We ran r²SCAN on IrRh2Al4 (Cmmm) and found that its density of states within about 0.4 eV of the Fermi level is 0.347 states/eV per atom, its shear modulus (Hill average) is 89.72 GPa, its Young's modulus (Hill average) is 231.6 GPa, its Poisson's ratio (Hill average) is 0.290, its longitudinal speed of sound in a polycrystal is 6.103 km/s and its transverse speed of sound in a polycrystal is 3.317 km/s.